free-standing (001)-oriented anatase TiO2 film (I41/amd, 6 cation layers thick), 2×2 cell, with 3 × (O replaced by NH) on each face per 57 Å² cell | PBEsol on r2SCAN+rVV10 geometries (remark: not checked against measurements; these methods wrongly put other TiO2 phases below rutile) | energy relative to the bulk rutile (P42/mnm) phase and free NH3 and H2O at 0 K: 450.3 meV per cation | E_bulk(parent crystal) − E_bulk(rutile, P42/mnm): -63.4 meV per cation